{"compound": "LiCu", "space_group": "P4/mmm", "method": "PBE", "remark": "doubtful: the cell and its end members may not have kept one structure", "energy of mixing from Li and Cu in the Fm-3m structure [meV/atom]": -20.73}